Calculated properties

## CsAgF₃ perovskite [No. 140], +1.5% (001) biaxial strain
PBE results
strain normal to the (001) plane: -0.818 %

## matlockite-type bismuthyl bromide, +0.8% (001) biaxial strain
PBE+D3(BJ) results
strain normal to the (001) plane: -1.360 %

## Ge₅SiN₈ [No. 82], -2.4% (001) biaxial strain
PBEsol results
strain normal to the (001) plane: 2.802 %

## Ta₃W₂C₅ [No. 139], +1.6% (001) biaxial strain
PBE results
strain normal to the (001) plane: -0.665 %

## PtH₄ [No. 109], -1% (001) biaxial strain
PBEsol results
strain normal to the (001) plane: 1.640 %

## LiInO2 [I41/amd], +2.4% biaxial strain in the (001) plane
PBEsol results
strain normal to the (001) plane: -3.259 %

## L10 PtZn [P4/mmm], +1% biaxial strain in the (001) plane
PBE results
strain normal to the (001) plane: -1.564 %

## HfTiZr2O8 [I-42m], +1.5% biaxial strain in the (001) plane
r2SCAN results
strain normal to the (001) plane: -0.887 %

## WTi₂ [No. 139], -0.75% (001) biaxial strain
PBEsol results
strain normal to the (001) plane: 0.926 %

## PtCuSn₂ [No. 58], +1.5% (001) biaxial strain
PBE results
remark: doubtful
strain normal to the (001) plane: -1.681 %

## Ba₃ZrTi₂O₉ [No. 123], -0.5% (001) biaxial strain
PBEsol results
strain normal to the (001) plane: 0.309 %

## InPS₄ [No. 82], +1% (001) biaxial strain
PBE results
strain normal to the (001) plane: -1.028 %